According to LAK, Ce incorporated on the La sublattice (Ce_La) in A-lanthanum sesquioxide (1 out of 12) has a net spin magnetisation per cell of 1 μB and a maximum atom-resolved spin moment of 0.963 μB.
At the PBEsol level, a neutral Fe vacancy in L12 Pd3Fe (Pm-3m) (32-atom cell) (remark: doubtful) shows a net spin magnetisation per cell of 30.02 μB.
According to PW91+U, Ge incorporated on the Sb sublattice (Ge_Sb) (site 1 of 2) in SrEuMg4Sb4 (P2/m) (25% Ge doping) (remark: doubtful) has a net spin magnetisation per cell of 6.936 μB and a maximum atom-resolved spin moment of 6.714 μB.
At the r2SCAN level, a neutral Mn vacancy in rutile MnF2 (P42/mnm) (24-atom cell) (remark: doubtful: the moment doesn't fit the electron count, so bands are partly filled on this k-mesh) shows a net spin magnetisation per cell of 3.39 μB and a maximum atom-resolved spin moment of 4.243 μB.